Pd4SiP (110) (No. 141), 8.0 Å slab / optB88-vdW (remark: doubtful) / electronic density of states near the Fermi level (within about 0.2 eV) 0.431 states/eV per atom
CuNiYLa (No. 38) / r²SCAN-L / electronic density of states near the Fermi level (within about 0.2 eV) 0.864 states/eV per atom